cesium lithium chloride CsLi₂Cl₃ (Cmcm), Cd_Li, 1/8 substitution | HSE06 | calculated widest gap near the Fermi level: 3.578 eV | calculated gap between filled and empty levels: 1.259 eV | net spin moment of the cell: 1 μB | largest spin moment on one atom: 0.299 μB